Task: estimate the PBE+D3(BJ) result for a neutral Se vacancy (next to 3 Mo) in MoWSe4 (space group P-6m2) (24-atom cell, from the pure elements).
Answer: E_form 3.18 eV

Task: estimate the DFT-PBE result for a film with its surfaces parallel to the (100) planes of IrRh5 (t_film ≈ 13 Å, surface ∥ parent {111}_cubic, outermost Rh → Pt).
Answer: electron work function 5.53 eV

Q: What does PBE0@PBE give for the (11-20) surface of InAl2N3 (space group P3m1) (9.8 Å film)?
A: The E_vac − E_CBM is 3.54 eV.

Q: What does PET-MAD-S 1.6 (machine-learned potential) give for YScAs2 (space group P4/mmm)?
A: The E_f is -1.68 eV/atom.

Q: What does r2SCAN+D3(BJ)-ATM give for the Ru2Pt (001) surface (space group Immm) (8.3-Å-thick slab) (remark: doubtful: it includes the strain energy of another functional's geometry)?
A: The γ_surf is 3.61 J/m2.

Task: estimate the DFT-PBE result for the orthorhombic TiNiSi (100) surface (space group Pnma) (12.2-Å-thick slab).
Answer: electron work function 4.69 eV

Task: estimate the DFT-r2SCAN result for a neutral Mo vacancy (V_{Mo}) (next to 6 Mo and 2 Ta) in TaMo (space group R-3m) (Ta-rich environment, 32 atoms per supercell).
Answer: E_form 4.11 eV

Task: estimate the DFT-r2SCAN result for Al4AsSb2P (space group Pm).
Answer: a-axis lattice constant 7.190 angstrom, unit-cell edge length b 4.155 angstrom and lattice parameter c 7.218 angstrom